DFT results

PET-OMat-S (machine-learned potential) predicts that MgLu2S3 in P-3m1 has an elastic stiffness constant C44 of 66.19 GPa, a Poisson's ratio (Voigt–Reuss–Hill average) of 0.271, a polycrystalline P-wave velocity of 4.726 km/s, a speed of sound (shear waves, polycrystal) of 2.650 km/s and a Debye characteristic temperature from elastic data of 328.7 K.

PET-OMat-S (machine-learned potential) gives Rh4LiGaGe2 in P4/mmm an elastic stiffness constant C44 of 66.93 GPa, a Poisson's ratio (Voigt–Reuss–Hill average) of 0.338, a polycrystalline P-wave velocity of 5.062 km/s, a speed of sound (shear waves, polycrystal) of 2.506 km/s and a Debye characteristic temperature from elastic data of 350.6 K.

r2SCAN meta-GGA gives MoO2 in Pa-3 (on the lattice of RuO2) an elastic stiffness constant C44 of 152.7 GPa, a maximum atom-resolved spin moment of 1.851 Bohr magnetons, a Poisson's ratio (Voigt–Reuss–Hill average) of 0.356, a polycrystalline P-wave velocity of 8.894 km/s, a speed of sound (shear waves, polycrystal) of 4.203 km/s and a Debye characteristic temperature from elastic data of 665.5 K.

PET-OMat-S (machine-learned potential) gives Hf5Pt3 in P4/mmm an elastic stiffness constant C44 of 51.74 GPa, a Poisson's ratio (Voigt–Reuss–Hill average) of 0.369, a polycrystalline P-wave velocity of 3.642 km/s, a speed of sound (shear waves, polycrystal) of 1.660 km/s and a Debye characteristic temperature from elastic data of 207.7 K.

PET-MAD-S 1.6 (machine-learned potential) predicts that LiLaPt2Al2 in P-3m1 has an elastic stiffness constant C44 of 21.76 GPa, a Poisson's ratio (Voigt–Reuss–Hill average) of 0.353, a polycrystalline P-wave velocity of 3.689 km/s, a speed of sound (shear waves, polycrystal) of 1.758 km/s and a Debye characteristic temperature from elastic data of 221.4 K.

Stillinger-Weber (force field) predicts that Hg2Zn3Se5 in R3m has an elastic stiffness constant C44 of 19.19 GPa, a Poisson's ratio (Voigt–Reuss–Hill average) of 0.325, a polycrystalline P-wave velocity of 3.732 km/s, a speed of sound (shear waves, polycrystal) of 1.901 km/s and a Debye characteristic temperature from elastic data of 217.5 K.

PET-MAD-S 1.6 (machine-learned potential) predicts that SrLiZnAs2 in I-4m2 has an elastic stiffness constant C44 of 23.29 GPa, a Poisson's ratio (Voigt–Reuss–Hill average) of 0.265, a polycrystalline P-wave velocity of 4.269 km/s, a speed of sound (shear waves, polycrystal) of 2.413 km/s and a Debye characteristic temperature from elastic data of 290.9 K.

MACE-MPA-0 (machine-learned potential) gives Bi2NiCoIn2 in R3m an elastic stiffness constant C44 of 36.86 GPa, a Poisson's ratio (Voigt–Reuss–Hill average) of 0.306, a polycrystalline P-wave velocity of 3.272 km/s, a speed of sound (shear waves, polycrystal) of 1.728 km/s and a Debye characteristic temperature from elastic data of 205.4 K.

SevenNet-0 (machine-learned potential) predicts that LaNiCuSi2 in P4/nmm has an elastic stiffness constant C44 of 45.16 GPa, a Poisson's ratio (Voigt–Reuss–Hill average) of 0.358, a polycrystalline P-wave velocity of 5.046 km/s, a speed of sound (shear waves, polycrystal) of 2.372 km/s and a Debye characteristic temperature from elastic data of 311.4 K.

PET-OMat-S (machine-learned potential) gives SnIn2Au4Ca in R-3m an elastic stiffness constant C44 of 6.56 GPa, a Poisson's ratio (Voigt–Reuss–Hill average) of 0.439, a polycrystalline P-wave velocity of 2.510 km/s, a speed of sound (shear waves, polycrystal) of 0.828 km/s and a Debye characteristic temperature from elastic data of 99.85 K.

optB88-vdW gives PbP in P-3m1 an elastic stiffness constant C44 of -15.20 GPa.

WC predicts that GaLiC4N4 in P-43m has an elastic stiffness constant C44 of 4.73 GPa, a Poisson's ratio (Voigt–Reuss–Hill average) of 0.445, a polycrystalline P-wave velocity of 4.588 km/s, a speed of sound (shear waves, polycrystal) of 1.449 km/s and a Debye characteristic temperature from elastic data of 177.8 K.